DFT results

Crystal; Case; Functional; Remark; Result
reaction Si(CH3)2(N(C(CH3)(NCH(CH3)2))(CH(CH3)2))* → iPr-amd* + Si(CH3)2* on Cu(111); iPr-amd: N,N'-diisopropylacetamidinate; r2SCAN+rVV10//rev-vdW-DF2; not checked against measurements; ΔE_rxn (species adsorbed separately) 0.28 eV
surface decomposition of CH3N(CH2)CHCH(CH3)O* to CH3CH(O)CHN(CH2)CH2* + H* on the Si termination of NiSi2(111); -; r2SCAN+rVV10//rev-vdW-DF2; not checked against measurements; ΔE_rxn (species adsorbed separately) -0.05 eV
CCCHCCHCC* dissociation into CCHCCHCC* and C* on Ru(10-15); -; rev-vdW-DF2; not checked against measurements; ΔE_rxn (species adsorbed separately) -0.17 eV
bare W(110); reaction OctSH → C8H17S* + H* (OctSH = 1-octanethiol), 1.48 nm² cell; RPBE//r2SCAN+rVV10; not checked against measurements; reaction energy with the products still adsorbed and the surface annealed, referenced to the separated reactants -1.83 eV
otherwise H-covered Ge(001) with a (2×1) reconstruction; "reaction GeH2(g) → GeH2* (addition to dangling bonds; the Ge atom bridges the two sites) at the two atoms of one dimer (bare Ge and bare Ge), in-plane supercell area 2.56 nm²"; RPBE//r2SCAN+rVV10; not checked against measurements; energy of reaction, from isolated reactants to product -1.77 eV
splitting of molecularly adsorbed Si2 into 2 Si adatoms on Al/Rh-terminated RhAl(110); -; r2SCAN+rVV10//rev-vdW-DF2; "not checked against measurements; an adsorbate's atoms are at most weakly bonded to each other"; ΔE_rxn (species adsorbed separately) -0.10 eV
elementary step *MoO2Cl → *MoOCl + *O on tetragonal-phase MoSi2(110) with mixed Mo/Si termination; -; r2SCAN+rVV10//rev-vdW-DF2; this method puts whole depositions too far uphill; ΔE_rxn (species adsorbed separately) -0.49 eV
elementary step CH3C(O)CHC(CH2)O* → CH3C(O)CHCCH2* + O* at the Al/Sc-terminated (111) surface of Al3Sc; -; rev-vdW-DF2; not checked against measurements; ΔE_rxn (species adsorbed separately) -1.44 eV
surface decomposition of CH2N* to HCN* + H* on the Si termination of TaSi2(10-12); -; RPBE//rev-vdW-DF2; "not checked against measurements; the surface itself rearranges"; ΔE_rxn (species adsorbed separately) 0.32 eV
adsorbate-free Ge(001)-(2×1); reaction As (adatom) + Ge (top layer) → As (top layer) + Ge (adatom) (an adatom's exchange into the top layer), in-plane supercell area 2.56 nm²; rev-vdW-DF2//r2SCAN+rVV10; not checked against measurements; "reaction energy, E(products) − E(reactants) -0.07 eV; ΔE_r to the product at the lowest-energy site found -0.30 eV"
clean Mo(110); "reaction SiH3(NiPr2) → SiH2(NiPr2)* + H* (SiH3(NiPr2) = (diisopropylamino)silane) at a full inhibitor layer of aniline (bound by aniline → C6H6N* + ½ H2; 2.6 per nm²), less one molecule per cell,, in-plane cell area 1.54 nm²"; r2SCAN+rVV10; "not checked against measurements; other bonds change too"; reaction energy before product desorption, relative to the separated reactants -4.22 eV
elementary step AlClI* → AlI* + Cl* at the Al/Ni-terminated (110) surface of NiAl; -; rev-vdW-DF2; this method puts whole depositions too far uphill; ΔE_rxn (species adsorbed separately) 0.44 eV